Computed values

Crystal  Space group  Case  Functional  Theoretical photodiode Eg [eV]
Ba3CaMg5Bi6  P31m  wavelength: 980, thickness: 1000, diameter: 20, bias: 1, gap: G0W0, bands: hse06  G0W0@r²SCAN, with r²SCAN's spin-orbit correction  0.89